We ran hybrid DFT (HSE06) on W on Hf's site in HfO2 (Pca21) (charge -2, spin 1, about C1 symmetry, nucleus: Hf with 7 O at 2.08 to 2.27 Å, 3.78 Å from the atom with the most spin) (remark: hardly checked against measurements for such a metal; this charge is never the stable one; the electron may be partly the host's own; the isotropic part lacks core polarization) and found that its ¹⁷⁷Hf A-tensor eigenvalue of smallest magnitude is 5.16 MHz, its ¹⁷⁷Hf principal hyperfine coupling constant (middle by magnitude) is 5.31 MHz and its largest-magnitude principal value of the ¹⁷⁷Hf hyperfine tensor is 6.39 MHz.